We ran PET-MAD-S 1.6+D3(BJ) (machine-learned potential) on WMoS2Se2 (P-6m2) and found that its shear modulus (Hill average) is 44.11 GPa, its Young's modulus (Hill average) is 106.3 GPa, its elastic constant C11 is 221.2 GPa, its elastic constant C12 is 61.03 GPa, its elastic constant C13 is 12.05 GPa and its elastic constant C33 is 57.29 GPa.